DFT results

bare W(110), C atom (in C6H5S; bonded to H and 2 C, and to 2 W of the surface) of reacted PhSH (split into C6H5S (on W) and H (on W)), coverage 0.88 per nm² / r2SCAN+rVV10 (remark: other products may be lower) / bonded C–H distance 1.11 Å / internuclear distance of the carbon-carbon bond 1.47 Å / shortest C–W bond length to the surface 2.48 Å / longest C–W bond length to the surface 2.58 Å / height along the surface normal, measured from the adsorbate-free slab's topmost heavy atom 2.0 Å
Al2O3 (amorphous, 7.2 surface OH per nm²), C atom (in C2H6In; bonded to 3 H and In; one of 2 alike) of reacted InMe3 (split into C2H6In (on O) and CH3 (on Al)), at a coverage of 0.90/nm² / r2SCAN+rVV10 (remark: one small patch, and a learned potential made the glass; the surface is metastable, as it has a lower form; other products may be lower) / bonded C–H distance 1.09 Å / bonded C–In distance 2.16 Å / height along the surface normal, measured from the adsorbate-free slab's topmost heavy atom 2.0 Å
amorphous SiO2 with 4.1 Si-CH3 per nm², surface C atom (bonded to 3 H and Si; 0.7 Å below the surface's top heavy atom; one of 6 alike) / r2SCAN+rVV10 (remark: one small patch, and a learned potential made the glass) / bonded C–H distance 1.09 Å / bonded C–Si distance 1.85 Å
clean surface of InGaZnO4 in the amorphous phase, C atom (in C2H5Zn; bonded to 3 H and C) of reacted ZnEt2 (split into C2H5Zn (on O) and C2H5 (on In)), at a coverage of 0.86/nm² / r2SCAN+rVV10 (remark: one small patch, and a learned potential made the glass; other products may be lower) / bonded C–H distance 1.09 Å / internuclear distance of the carbon-carbon bond 1.53 Å / height along the surface normal, measured from the adsorbate-free slab's topmost heavy atom 1.0 Å
clean NiSi(010) (Pnma setting, b the shortest axis), C atom (bonded to 2 H, O and C) of intact adsorbed EtOH, at a coverage of 0.89/nm² / r2SCAN+rVV10 (remark: the thin slab distorts; the surface is metastable, as it has a lower form) / bonded C–H distance 1.09 Å / bonded C–O distance 1.48 Å / internuclear distance of the carbon-carbon bond 1.50 Å / height along the surface normal, measured from the adsorbate-free slab's topmost heavy atom 2.7 Å
bare NiAl (110) substrate, C atom (bonded to H and 2 C; one of 4 alike) of intact adsorbed benzotriazole, at a coverage of 1.08/nm² / r2SCAN+rVV10 / bonded C–H distance 1.08 Å / smallest bond length d(C–C) 1.38 Å / longest C–C bond length 1.39 Å / height along the surface normal, measured from the adsorbate-free slab's topmost heavy atom 3.8 Å
clean C54 TiSi2(001) surface, C atom (bonded to H and 2 C, and to Ti of the surface) of intact adsorbed pyridine, at a coverage of 0.64/nm² / r2SCAN+rVV10 (remark: the thin slab distorts; the surface is metastable, as it has a lower form) / bonded C–H distance 1.09 Å / smallest bond length d(C–C) 1.36 Å / longest C–C bond length 1.49 Å / C–Ti bond length to the surface 2.53 Å / height along the surface normal, measured from the adsorbate-free slab's topmost heavy atom 2.3 Å
gaseous di-sec-butylamine (HNsBu2), C atom (bonded to 3 H and C; the 3rd highest in binding energy of 3 such; one of 2 alike), isolated gas-phase molecule / r2SCAN+rVV10 / bonded C–H distance 1.09 Å / internuclear distance of the carbon-carbon bond 1.52 Å
bare GaAs(110), C atom (in C2H6In; bonded to 3 H and In; one of 2 alike) of reacted InMe3 (split into C2H6In (on As) and CH3 (on Ga)), coverage 0.74 per nm² / r2SCAN+rVV10 (remark: other products may be lower) / bonded C–H distance 1.09 Å / bonded C–In distance 2.16 Å / height along the surface normal, measured from the adsorbate-free slab's topmost heavy atom 2.0 Å
clean Rh(111), C atom (bonded to H and 2 C) of intact adsorbed MgCp2, at a coverage of 1.01/nm² / r2SCAN+rVV10 (remark: partly dissociated, with a bond stretched by over 18%; at best metastable, as a reacted form is lower) / bonded C–H distance 1.08 Å / smallest bond length d(C–C) 1.38 Å / longest C–C bond length 1.44 Å / height along the surface normal, measured from the adsorbate-free slab's topmost heavy atom 3.1 Å
clean Ru(0001), C atom (in C4H11OSi; bonded to 3 H and C) of reacted SiMe3(OEt) (split into C4H11OSi (on Ru) and CH3 (on Ru)), at a coverage of 0.99/nm² / r2SCAN+rVV10 (remark: other products may be lower) / bonded C–H distance 1.09 Å / internuclear distance of the carbon-carbon bond 1.51 Å / height along the surface normal, measured from the adsorbate-free slab's topmost heavy atom 4.1 Å
clean Ir(111), C atom (in C10H8Ru; bonded to H, 2 C and Ru; C-C 1.42 to 1.43 Å, C-Ru 2.18 Å; one of 4 alike) of reacted RuCp2 (split into C10H8Ru (on Ir) and 2 × H (on Ir)), at a coverage of 0.98/nm² / r2SCAN+rVV10 (remark: other products may be lower) / bonded C–H distance 1.08 Å / height along the surface normal, measured from the adsorbate-free slab's topmost heavy atom 4.2 Å
β-Si3N4(0001) with 6.0 F and 6.0 NH per nm², C atom (in C2H6Al; bonded to 3 H and Al; one of 2 alike) of reacted AlMe3 (split into C2H6AlF (with F from the slab, with no bond to the surface) and CH3 (on Si)), coverage 0.67 per nm² / r2SCAN+rVV10 (remark: other products may be lower) / bonded C–H distance 1.09 Å / bonded C–Al distance 1.94 Å / height along the surface normal, measured from the adsorbate-free slab's topmost heavy atom 2.7 Å
clean Mo(110), C atom (in C2H5; bonded to 2 H and C, and to 3 Mo of the surface) of reacted GaEt3 (split into C4H10Ga (on Mo) and C2H5 (on Mo)), at a coverage of 0.89/nm² / r2SCAN+rVV10 (remark: other products may be lower) / bonded C–H distance 1.12 Å / internuclear distance of the carbon-carbon bond 1.52 Å / shortest C–Mo bond length to the surface 2.26 Å / longest C–Mo bond length to the surface 2.48 Å / height along the surface normal, measured from the adsorbate-free slab's topmost heavy atom 1.8 Å
bare AlN (10-10) substrate, C atom (bonded to H and 2 C, and to Al of the surface; one of 2 alike) of intact adsorbed RuCp2, at a coverage of 1.08/nm² / r2SCAN+rVV10 (remark: partly dissociated, with a bond stretched by over 18%) / bonded C–H distance 1.09 Å / smallest bond length d(C–C) 1.41 Å / longest C–C bond length 1.44 Å / C–Al bond length to the surface 2.31 Å / height along the surface normal, measured from the adsorbate-free slab's topmost heavy atom 2.3 Å
hydroxylated monoclinic HfO2(-111) surface (2.3 terminal OH/nm², 2.3 bridging OH/nm²), C atom (bonded to 3 H and C) of intact adsorbed BuSH, at a coverage of 0.76/nm² / r2SCAN+rVV10 / bonded C–H distance 1.09 Å / internuclear distance of the carbon-carbon bond 1.52 Å / height along the surface normal, measured from the adsorbate-free slab's topmost heavy atom 2.1 Å
pristine hexagonal La2O3(0001), C atom (in C2H6N; bonded to 3 H and N, and to La of the surface; C-N 1.47 Å, C-surface La 3.06 Å) of the adsorbed product of the step Hf(NMe2)4 → Hf(NMe2)3* + NMe2*, at a coverage of 0.83/nm² / r2SCAN+rVV10 (remark: the product may have lower forms) / bonded C–H distance 1.10 Å / height along the surface normal, measured from the adsorbate-free slab's topmost heavy atom 1.9 Å
bare Si(100), with buckled dimers (p(2×2)), C atom (bonded to H and 2 C, and to Si of the surface; one of 2 alike) of intact adsorbed MgCp2, coverage 0.85 per nm² / r2SCAN+rVV10 (remark: partly dissociated, with a bond stretched by over 18%) / bonded C–H distance 1.09 Å / internuclear distance of the carbon-carbon bond 1.47 Å / C–Si bond length to the surface 2.04 Å / height along the surface normal, measured from the adsorbate-free slab's topmost heavy atom 1.4 Å
bare RuAl (110) substrate, C atom (bonded to 3 H and Ga) of intact adsorbed GaMe3, at a coverage of 1.00/nm² / r2SCAN+rVV10 (remark: at best metastable, as a reacted form is lower) / bonded C–H distance 1.09 Å / bonded C–Ga distance 1.98 Å / height along the surface normal, measured from the adsorbate-free slab's topmost heavy atom 3.3 Å
bare Ge(100), with buckled dimers (p(2×2)), C atom (in C3H9Si; bonded to 3 H and Si; one of 3 alike) of the adsorbed product of the step SiMe3(NMe2) → SiMe3* + NMe2*, coverage 0.78 per nm² / r2SCAN+rVV10 (remark: the product may have lower forms) / bonded C–H distance 1.09 Å / bonded C–Si distance 1.87 Å / height along the surface normal, measured from the adsorbate-free slab's topmost heavy atom 1.5 Å
clean Co(0001), C atom (bonded to 3 H and O) of intact adsorbed MeOH, at a coverage of 1.19/nm² / r2SCAN+rVV10 / bonded C–H distance 1.09 Å / bonded C–O distance 1.44 Å / height along the surface normal, measured from the adsorbate-free slab's topmost heavy atom 3.1 Å
gaseous tricarbonyl(1,3-cyclohexadiene)ruthenium (Ru(chd)(CO)3), C atom (bonded to H, 2 C and Ru; C-C 1.43 to 1.51 Å, C-Ru 2.22 Å; one of 2 alike), isolated gas-phase molecule / r2SCAN+rVV10 / bonded C–H distance 1.09 Å
Si-terminated bare CoSi2(111) surface (outermost trilayer Si-Co-Si), C atom (bonded to H, 2 C and Zr; one of 5 alike) of intact adsorbed ZrCp(NMe2)3, at a coverage of 0.91/nm² / r2SCAN+rVV10 / bonded C–H distance 1.07 Å / smallest bond length d(C–C) 1.40 Å / longest C–C bond length 1.41 Å / bonded C–Zr distance 2.65 Å / height along the surface normal, measured from the adsorbate-free slab's topmost heavy atom 4.6 Å
clean Cu(111), C atom (bonded to 2 H, C and Ga; one of 3 alike) of intact adsorbed GaEt3, at a coverage of 1.14/nm² / r2SCAN+rVV10 / bonded C–H distance 1.10 Å / internuclear distance of the carbon-carbon bond 1.52 Å / bonded C–Ga distance 2.02 Å / height along the surface normal, measured from the adsorbate-free slab's topmost heavy atom 2.9 Å